Simulation summary

r2SCAN+rVV10 run on Ba2CuPaS5 [Cmc21] finished: convex hull distance ΔE_hull = 0.0 meV atom⁻¹, cohesive energy Ec = 5.34 eV/atom, volumetric mass density = 5.28 g/cm3, formation enthalpy with spin-orbit coupling = -1.916 eV/atom
DFT (r2SCAN) run on OsLa2NaO6 [P21/c, No. 14] finished: bulk modulus K = 116 GPa
DFT (r2SCAN) run on Sn2IrTi6 [P-62m, No. 189] finished: 3d orbital population per Ti atom (occupied states) = 2.9, centre of gravity of the occupied Ti 3d states with respect to the Fermi energy = -1.52 eV, 5d orbital population per Ir atom (occupied states) = 7.9, centre of gravity of the occupied Ir 5d states with respect to the Fermi energy = -3.72 eV, 5s orbital population per Sn atom (occupied states) = 1.4, centre of gravity of the occupied Sn 5s states with respect to the Fermi energy = -8.10 eV
DFT (r2SCAN) run on FeGeOTe [P4/nmm] finished: DOS(EF) (with SOC) = 0.25 per eV per atom
DFT (r2SCAN) run on Nb2Mo2C3 [C2/m] finished: shear modulus G = 124 GPa, elastic modulus (E) = 316 GPa, Poisson's ratio = 0.27, volumetric mass density = 8.10 g/cm3, K = 214 GPa, AU = 1.7
r2SCAN+U run on EuMnC2O6 [R-3, No. 148] finished: volume per atom = 12.1 Å³/atom
DFT (r2SCAN) run on NiSmP [P63/mmc, No. 194] finished: average net Bader charge per Sm atom = 1.63 e, average net Bader charge per Ni atom = -0.41 e, average net Bader charge per P atom = -1.21 e
r2SCAN+U run on VLi5O4F [Cc, No. 9] finished: EFG Vzz (V) = 4.15 ×10²¹ V/m², quadrupole asymmetry parameter for vanadium = 0.37, V quadrupolar coupling constant CQ (absolute value) = 5.21 MHz, highest nuclear quadrupole resonance frequency of vanadium = 1.10 MHz, EFG Vzz (F) = -0.68 ×10²¹ V/m², quadrupole asymmetry parameter for fluorine = 0.59
r2SCAN+rVV10 run on CuAu-ordered CuAlSe2 [P-4m2] finished: shear modulus G = 18.4 GPa, elastic modulus (E) = 46.1 GPa, Poisson's ratio = 0.25, volumetric mass density = 4.85 g/cm3, K = 23.4 GPa, AU = 3.1 [expt.: CuAlSe2 (chalcopyrite, I-42d): density 4.7 g/cm³, bulk modulus 84 GPa]
hybrid DFT (HSE06) run on Cr4La3SrO12 [Cm, No. 8] finished: highest Cr on-site moment magnitude within atom-centered spheres = 2.29 μ_B
DFT (r2SCAN) run on Zr3Rh4Sn [Pm] finished: optical absorption per unit volume of a small spherical particle in water between 400 and 700 nm = 11 μm²/μm³, optical absorption per unit volume of a small spherical particle in water between 700 and 1350 nm = 5.4 μm²/μm³
r2SCAN+rVV10 run on Tl3Bi2CrSe6 [C2/m] finished: VB effective density of states at 300 K = 8.8e+18 cm^-3, energy separation to the next valence band of the same spin = 0.26 eV, energy separation between the spin-up and spin-down valence-band maxima = 0.03 eV
DFT (r2SCAN) run on Nb2TiUO10 [Fddd, No. 70] finished: 4d orbital population per Nb atom (occupied states) = 2.5, normalized first moment of the occupied Nb 4d projected density of states about the VBM = -3.46 eV, 2p orbital population per O atom (occupied states) = 4.7, normalized first moment of the occupied O 2p projected density of states about the VBM = -2.20 eV
DFT (r2SCAN) run on AgNiSr2As2 [P-6m2, No. 187] finished: ε2^inter(0.5 eV) = 17, ε2^inter(0.75 eV) = 17, ε2^inter(1 eV) = 3.8, ε2^inter(1.25 eV) = 3.2, ε2^inter(1.5 eV) = 4.8, ε2^inter(2 eV) = 7.1
DFT (r2SCAN) run on AgNiY [Cmcm, No. 63] finished: formation energy = -0.34 eV/atom
DFT (r2SCAN) run on InMoZr6 [R-3, No. 148] finished: calculated E_gap = 0.00 eV